Computed values

Calculations on the reaction [C6H17N2Si]* + HfCp2Me2 → Me* + [C6H17N2Si]Hf(C5H5)2Me* (HfCp2Me2 = bis(cyclopentadienyl)dimethylhafnium) at a full inhibitor layer of bis(dimethylamino)dimethylsilane (bound by SiMe2(NMe2)2 → SiC6H17N2* + ½ H2; 1.9 per nm²) on bare Ru(0001) (1.57 nm² cell) with rev-vdW-DF2//r2SCAN+rVV10 (remark: not checked against measurements) yield a reaction energy from the separated reactants to the adsorbed products of 0.33 eV.
With ωB97M-V//r2SCAN+rVV10, we obtain for the reaction O-H* + RuO4 → O-RuO3(OH)* on hydroxylated monoclinic HfO2(-111) slab with a terminal OH density of 2.3 nm⁻² and a bridging OH density of 2.3 nm⁻² (1.31 nm² cell) (remark: not checked against measurements; its electronic state is in doubt; other bonds change too; the reference surface relaxed to a lower form; the surface rearranged as it relaxed) a reaction energy from the separated reactants to the adsorbed products of -0.64 eV.
With rev-vdW-DF2//r2SCAN+rVV10, we obtain for the reaction Ru(cymene)(chd) → Ru(cymene)* + chd (Ru(cymene)(chd) = (1,3-cyclohexadiene)(p-cymene)ruthenium) on hydroxylated m-ZrO2(-111) surface (4.5 bridging OH/nm²) (1.33 nm² cell) (remark: not checked against measurements; other bonds change too) a reaction energy from the separated reactants to the adsorbed products of 0.52 eV, a reaction energy between isolated reactants and isolated products of 1.07 eV and an E_des of the gaseous product of 0.56 eV.
Calculations on the reaction ZnEt2 → ZnEt* + Et* (ZnEt2 = diethylzinc) at a full inhibitor layer of butanethiol (bound by BuSH → C4H9S* + ½ H2; 5.9 per nm²) on clean Mo(110) surface (1.54 nm² cell) with rev-vdW-DF2//r2SCAN+rVV10 (remark: not checked against measurements; the inhibitors move aside, over an unknown barrier) yield a reaction energy from the separated reactants to the adsorbed products of 0.67 eV.
With r2SCAN+rVV10, we obtain for the reaction N-H* + Ru(tmm)(CO)3 → N-Ru(CO)3(tmm·H)* (Ru(tmm)(CO)3 = tricarbonyl(trimethylenemethane)ruthenium) on Si(100)-(2×1) with one Si–NH2 and one Si–H per dimer and all Si–NH2 sites along the same edge of the row (1.18 nm² cell) (remark: not checked against measurements) a reaction energy from the separated reactants to the adsorbed products of 0.00 eV.
Calculations on the reaction [C4H9O3P]H* + MoCl5 → [C4H9O3P]MoCl4* + HCl at a full inhibitor layer of butylphosphonic acid (bound by BuPO3H2 → PC4H10O3* + H*; 2.8 per nm²) on OH-covered wurtzite CoO(0001) (5.7 bridging OH/nm²) as a model for the native oxide on Co (1.40 nm² cell) with r2SCAN+rVV10 (remark: not checked against measurements; a chelated product may be lower) yield a reaction energy from the separated reactants to the adsorbed products of -1.23 eV.
Calculations on the reaction MoOF4 → MoF4* + O* at a full inhibitor layer of butanethiol (bound by BuSH → C4H9S* + ½ H2; 6.1 per nm²), less one molecule per cell, on bare W(110) (1.48 nm² cell) with r2SCAN+rVV10 (remark: not checked against measurements; the reference layer relaxed to a lower form) yield a reaction energy from the separated reactants to the adsorbed products of -3.88 eV.
Calculations on the reaction [C6H6N]* + MoCl5 → Cl* + [C6H6N]MoCl4 at a full inhibitor layer of aniline (bound by aniline → C6H6N* + H*; 3.6 per nm²), less one molecule per cell, on clean (111) face of CoSi2 exposing a Si-Co-Si triple layer (1.10 nm² cell) with rev-vdW-DF2//r2SCAN+rVV10 (remark: not checked against measurements) yield a reaction energy between isolated reactants and isolated products of -0.22 eV.
Calculations on the reaction Mo(PhEt)2 → Mo(PhEt)* + PhEt* (Mo(PhEt)2 = bis(ethylbenzene)molybdenum) on clean Cu(111) surface (1.48 nm² cell) with optB88-vdW//r2SCAN+rVV10 (remark: not checked against measurements; a structure isn't fully relaxed) yield a reaction energy from the separated reactants to the adsorbed products of -1.43 eV.
With r2SCAN+rVV10, we obtain for the reaction F* + Hf(MeCp)2Me(OMe) → OMe* + Hf(MeCp)2MeF (Hf(MeCp)2Me(OMe) = methoxo(methyl)bis(methylcyclopentadienyl)hafnium) on a-Si3N4 (F: 4.3 nm⁻², NH: 4.3 nm⁻²) (1.16 nm² cell) (remark: not checked against measurements; its edge-sharing tetrahedra may be unusually reactive; one patch of a glass that a learned potential made; the slab has a lower form) a reaction energy from the separated reactants to the adsorbed products of -1.16 eV, a reaction energy between isolated reactants and isolated products of -0.28 eV and an E_des of the gaseous product of 0.87 eV.
With HSE06-D3(BJ)//r2SCAN+rVV10, we obtain for the reaction Ge-H* + Hf(NEtMe)4 → Ge-Hf(NEtMe)3* + HNEtMe (Hf(NEtMe)4 = tetrakis(ethylmethylamido)hafnium) on H/Si0.5Ge0.5(100)-(2×1) (two H per dimer, one on each atom) (1.22 nm² cell) (remark: not checked against measurements; one random arrangement of the alloy) a reaction energy from the separated reactants to the adsorbed products of -1.31 eV, a reaction energy between isolated reactants and isolated products of -0.73 eV and an E_des of the gaseous product of 0.58 eV.
With rev-vdW-DF2//r2SCAN+rVV10, we obtain for the reaction O-H* + MoO2Cl2 → O-MoO2Cl* + HCl at a full inhibitor layer of butylphosphonic acid (bound by BuPO3H2 + OH* → PC4H10O3* + H2O; 1.4 per nm²), less one molecule per cell, on amorphous WO3 surface bearing 4.1 OH groups per square nanometer, a model of the native oxide on W metal (1.46 nm² cell) (remark: not checked against measurements; one patch of a glass that a learned potential made) a reaction energy from the separated reactants to the adsorbed products of -0.28 eV and a reaction energy between isolated reactants and isolated products of -0.12 eV.
With rev-vdW-DF2//r2SCAN+rVV10, we obtain for the reaction Mo(PhEt)2 → Mo(PhEt)* + PhEt (Mo(PhEt)2 = bis(ethylbenzene)molybdenum) on TiN(111) surface with a full O monolayer at bulk-continuation N sites, one in three O present as O-H (1.62 nm² cell) (remark: not checked against measurements) a reaction energy between isolated reactants and isolated products of 0.17 eV.
With r2SCAN+rVV10, we obtain for the reaction RuCp2 → Ru(C5H5)* + C5H5* (RuCp2 = bis(cyclopentadienyl)ruthenium) on amorphous InGaZnO4 with 6.9 OH/nm² (1.16 nm² cell) (remark: not checked against measurements; one patch of a glass that a learned potential made; other bonds change too; the slab has a lower form) a reaction energy from the separated reactants to the adsorbed products of 1.04 eV.
Calculations on the reaction MoH(C5H5)2* + H2 → MoH2(C5H5)2* + H* (with that H on an atom that held the fragment, and then MoC10H12 leaves to the gas) on amorphous SiO2 with 4.1 OH per nm², carrying the product of O-H* + MoCp2H2 → O-MoH(C5H5)2* + H2 (1.45 nm² cell) with r2SCAN+rVV10 (remark: not checked against measurements; one patch of a glass that a learned potential made; the precursor's own reaction is doubtful; the slab has a lower form) yield a reaction energy from the separated reactants to the adsorbed products of -0.31 eV, a reaction energy between isolated reactants and isolated products of 0.87 eV and an E_des of the gaseous product of 1.19 eV.
With optB88-vdW//r2SCAN+rVV10, we obtain for the reaction C4H10O3P* → C4H9O3P + H* at a full inhibitor layer of butylphosphonic acid (bound by BuPO3H2 → PC4H10O3* + ½ H2; 4.8 per nm²) on bare Pt(111) (1.67 nm² cell) (remark: r2SCAN+rVV10 missed its lab check on layers' densities and losses; other bonds change too; the reference surface relaxed to a lower form) a reaction energy with products at infinite separation of 3.23 eV and an E_des of the gaseous product of 2.61 eV.
With rev-vdW-DF2//r2SCAN+rVV10, we obtain for the reaction C6H9* + H2O → hexyne + OH* at a full inhibitor layer of 3-hexyne (bound by hexyne → C6H9* + ½ H2; 3.4 per nm²) on clean Co(0001) surface (1.47 nm² cell) (remark: r2SCAN+rVV10 missed its lab check on layers' densities and losses) a reaction energy from the separated reactants to the adsorbed products of -0.24 eV, a reaction energy between isolated reactants and isolated products of 1.06 eV and an E_des of the gaseous product of 1.30 eV.
With r2SCAN+rVV10, we obtain for the reaction MoF5* + H2 → MoHF4* + HF on disordered RuO2 layer on Ru(0001), with 3.8 OH per nm² (a model of ruthenium's native oxide), carrying the product of O-H* + MoF6 → O-MoF5* + HF (1.57 nm² cell) (remark: not checked against measurements; one patch of a glass that a learned potential made; the precursor's own reaction is doubtful; the product isn't quite the equation's) a reaction energy from the separated reactants to the adsorbed products of 1.25 eV and a reaction energy between isolated reactants and isolated products of 1.33 eV.
Calculations on the reaction MoOCl3* + H2 → MoHOCl2* + HCl on amorphous TiO2 with 4.1 OH per nm² plus the O-MoOCl3* groups left by O-H* + MoOCl4 → O-MoOCl3* + HCl (1.46 nm² cell) with r2SCAN+rVV10 (remark: not checked against measurements; one patch of a glass that a learned potential made) yield a reaction energy from the separated reactants to the adsorbed products of 0.64 eV, a reaction energy between isolated reactants and isolated products of 1.02 eV and an E_des of the gaseous product of 0.38 eV.
With r2SCAN+rVV10, we obtain for the reaction MoO2Cl2 → MoO2Cl2* (between the inhibitors) at a full inhibitor layer of butanethiol (bound by BuSH → C4H9S* + H*; 4.4 per nm²), less one molecule per cell, on bare NiSi(010) surface, indexed in Pnma with b as the shortest axis (1.13 nm² cell) (remark: not checked against measurements; other bonds change too; the reference layer relaxed to a lower form; the slab has a lower form) a reaction energy from the separated reactants to the adsorbed products of -2.75 eV.
With HSE06-D3(BJ)//r2SCAN+rVV10, we obtain for the reaction O-H* + MoOCl4 → O-MoOCl3* + HCl on hydroxylated rutile SnO2(110), with 4.7 terminal OH and 4.7 bridging OH per nm² (1.29 nm² cell) (remark: not checked against measurements; other bonds change too; sensitive to the slab's thickness) a reaction energy from the separated reactants to the adsorbed products of -0.98 eV, a reaction energy between isolated reactants and isolated products of -0.47 eV and an E_des of the gaseous product of 0.51 eV.
With optB88-vdW//r2SCAN+rVV10, we obtain for the reaction Hf(OtBu)4 → Hf(OtBu)3* + OtBu* (Hf(OtBu)4 = tetrakis(tert-butoxo)hafnium) on a-Al2O3 (F coverage: 7.2 nm⁻²) (2.22 nm² cell) (remark: not checked against measurements; one patch of a glass that a learned potential made; the slab has a lower form) a reaction energy from the separated reactants to the adsorbed products of -4.07 eV.